Formula; Space group; Case; Theory; Substitution energy E_sub [eV]
BiClO2Pb; P21/m, #11; Ge substituting for Bi (GeBi), 1 out of 8; r2SCAN; 0.85
Ca3CoIn3Sn2 intermetallic; P-62m, #189; Mg substituting for Sn (MgSn), 1 out of 6; HSE06; 0.92